Simulation summary

* Au₃Y₂Ca [#123]: DFT (r2SCAN) theoretical band gap 0.00 eV
* Zn₂MgSe₂Te [#44]: hybrid DFT (HSE06) lattice constant a 4.179 Å, lattice constant b 12.68 Å, lattice constant c 5.930 Å
* EuBrI [#62], neutral Br vacancy, relative to the pure elements, supercell of 24 atoms: SevenNet-l3i5 (machine-learned potential) defect formation energy 2.22 eV
* ordered InP₀.₁₂₅As₀.₃₇₅Sb₀.₅ [#6], neutral As-on-In antisite (site 8 of 8), supercell of 32 atoms: DFT (r2SCAN) mean outward shift of the defect site's first shell of neighbours -0.036 Å, largest shift of a host atom 0.080 Å
* Zn₉Ru₂La₃ [#12], neutral Ru-on-La antisite (17-fold site), supercell of 28 atoms: HISS density of states within about 0.4 eV of the Fermi level 0.417 states/eV per atom
* MnS2O6F2 [P-3], neutral Mn-on-S antisite, 33-atom cell: rVV10 theoretical widest gap near the Fermi level 0.790 eV, theoretical gap between filled and empty levels 0.000 eV
* beta-gallia [#12], Ni dopant on a Ga site (6-fold site), with 8.33% nickel: hybrid DFT (HSE06) (remark: doubtful) theoretical widest gap near the Fermi level 2.279 eV; vs lab value: undoped Ga2O3 (monoclinic, C2/m): band gap = 4.9 eV
* AgPS [#62], Bi dopant on a S site, 1 of 8 replaced: DFT (r2SCAN) substitution energy 1.76 eV